[r2SCAN] ZnBe3O4 (space group I-42m), (110) surface, ending in O over 2 Be, from the bulk band edges: EA = 2.28 eV